First-principles data

BEEF-vdW gives the point defect Pt<sub>Co</sub> in IrRhCoCu (#156) (1 of 9 replaced) an average DOS within approximately ±0.4 eV of the Fermi level of 0.988 states/eV per atom, a spin polarization P close to the Fermi level of -5.33 %, a cell spin magnetic moment of 25.25 μ_B and a largest local spin magnetic moment μ<sub>spin</sub> of 1.907 μ_B.

r2SCAN gives the point defect v<sub>Mn</sub><sup>0</sup> in ZrMnGa<sub>5</sub> (#123) (vs. pure elements, 28 atoms/cell) a defect formation energy of 0.17 eV.

PBEsol+DMFT predicts that the (11-20) face of Ca<sub>2</sub>RhAl (#160) (4.2 Å thick film) has a maximum PM-phase persistent d-shell moment of 0.012 μ_B, a largest equal-time local magnetic moment of any d shell of 0.919 μ_B and a mass enhancement m*/m of 1.006.

PBEsol predicts that CaHfV2O8 (I-4m2) has a computed largest spacing between adjacent energy levels near the Fermi level of 2.526 eV and a computed E<sub>gap</sub> (HOMO-LUMO) of 2.526 eV.

optB88-vdW gives TaWS<sub>4</sub> (#187) an average DOS within approximately ±0.4 eV of the Fermi level of 0.359 states/eV per atom.

PBEsol gives the (11-20) face of PtNi<sub>2</sub>Si<sub>4</sub> (#166) (9.2 Å thick film) (remark: doubtful) an average DOS within approximately ±0.2 eV of the Fermi level of 0.281 states/eV per atom.

HSE06 gives Ge substituting for As in NiAs-type AlAs (P63/mmc) (1 in 36) an average DOS within approximately ±0.4 eV of the Fermi level of 0.170 states/eV per atom.

PET-OMat-S (machine-learned potential) predicts that CoMgIn<sub>3</sub> (#221) (remark: doubtful: the cell and its end members may not have kept one structure) has a formation energy referenced to the Pm-3m phases of CoIn<sub>4</sub> and CoMg<sub>4</sub> of -29.07 meV per atom.

r2SCAN predicts that SrAg<sub>2</sub>SiTe<sub>3</sub>Se (#1) has a Voigt–Reuss–Hill shear modulus of 8.65 GPa, a modulus of elasticity (Hill average) of 23.51 GPa, a Poisson's ratio (Voigt–Reuss–Hill average) of 0.358, a longitudinal acoustic velocity (polycrystalline average) of 2.655 km s⁻¹, a transverse wave speed c<sub>T</sub> in a polycrystalline solid of 1.248 km s⁻¹ and a Θ<sub>D</sub> (elastic) of 135.2 K.

optB88-vdW predicts that the (11-20) face of HgZn<sub>3</sub>Se<sub>4</sub> (#156) (10.1 Å thick film) has an EA of 4.33 eV.

r2SCAN gives the (11-20) face of InGa<sub>4</sub>PAs<sub>4</sub> (#160) (8.1 Å thick film) an ionisation energy of 5.28 eV.

PBEsol gives Ti2FeIn (P-1) an average DOS within approximately ±0.4 eV of the Fermi level of 0.827 states/eV per atom.

PBEsol gives the (0001) surface of MgGa2 (P63/mmc) (13.6 Å film) an E<sub>surf</sub> of 1.44 J/m2.

MS0 gives the (11-20) surface of Pb2SnSeTe2 (P3m1) (8.9 Å film) (remark: doubtful: it includes the strain energy of another functional's geometry) an E<sub>surf</sub> of 0.25 J/m2.

LDA gives a two-dimensional crystal of Cu<sub>2</sub>TeCl<sub>6</sub> (#148) (N = 2 layers) a computed band gap of 1.69 eV.

r2SCAN gives the (0 1 0) face of Cs<sub>3</sub>NaTe<sub>4</sub> (#71) (12.9 Å thick film) an ionisation energy of 3.17 eV.